Calculated properties

According to GGA-PBEsol, Cd4MgS4Se (#160) (+2.4% biaxial strain in the (11-20) plane, other dimensions held) has a calculated lowest direct band-gap energy E_dir of 0.661 eV.
According to SevenNet-0 (machine-learned potential), Rh3Zn (#47) has a formation energy per atom of -0.13 eV atom⁻¹.
According to r²SCAN, SbCu (#194) has an electrical resistivity at 300 K of 13.4 μΩ·cm.
According to r²SCAN, RbNaMg2Sb2 (#99) (on the lattice of RbNaMg2As2) has an avg. NN distance rNN of 2.985 angstrom and an average distance from the Sb site to its 4 nearest neighbors of 2.819 angstrom.
At the MACE-MPA-0 (machine-learned potential) level, B2 AuMg (+1.5% biaxial strain in the (001) plane) (remark: without LO-TO splitting) shows a top zone-centre optical mode of 180 cm-1.
At the r²SCAN level, TiIn3 (#139) shows a volume per atom of 21.0 A^3/atom.
At the r²SCAN+D3(BJ) level, BrI (#63) (remark: doubtful: it relaxed to a cell whose proportions differ from the given one's by over 8%) shows a highest Γ-point phonon frequency of the simulation cell of 171.4 cm-1.
At the PET-OMAD-S (machine-learned potential) level, B4As3P (#215) shows a volume per atom of 13.1 A^3/atom.
According to GGA-PBEsol, LuGeBi (#63) has a mean density of states in a window of roughly ±0.2 eV centred on EF of 0.388 states/eV per atom, a polycrystalline shear modulus in the Voigt-Reuss-Hill approximation of 36.05 GPa, an E_VRH of 92.45 GPa, a Poisson's ratio νH in the Hill approximation of 0.282, a polycrystalline longitudinal sound velocity of 3.338 km s⁻¹ and a transverse acoustic velocity vT in polycrystalline form of 1.839 km s⁻¹.
At the r²SCAN level, MgHfGa2 (#123) (remark: without LO-TO splitting) shows a top zone-centre optical mode of 302 cm-1.
At the r²SCAN+D3(BJ)-ATM level, orthorhombic CZSiS (at 10 GPa) shows an ε∞ (isotropic average) of 6.867 and an isotropically averaged refractive index n(λ → ∞) of 2.620.
According to r²SCAN, Cs2CaCd2S4 (#12) (-2.4% uniaxial strain along [100]) has a softest optical mode frequency at q = 0 (negative if unstable) of 41.38 cm-1, an ε∞ (isotropic average) of 4.294 and an isotropically averaged refractive index n(λ → ∞) of 2.072.
At the HSE level, Ti6Si2C (#189) shows a softest optical mode frequency at q = 0 (negative if unstable) of 203.5 cm-1.
According to TM, MoWB (Cmcm) has a formation energy per atom of -0.35 eV atom⁻¹.
At the HISS+SOC level, Na2LiInI4 (I4/mmm) shows a calculated lowest direct band-gap energy E_dir of 2.150 eV, a directionally averaged hole effective mass (harmonic mean) of 0.235 m₀, a polycrystalline shear modulus in the Voigt-Reuss-Hill approximation of 8.35 GPa, an E_VRH of 21.47 GPa, an elastic stiffness coefficient c11 of 33.51 GPa and an elastic stiffness coefficient c12 of 5.37 GPa.
According to r²SCAN, Lu2AgC (#166) has a formation energy per atom of -0.41 eV atom⁻¹.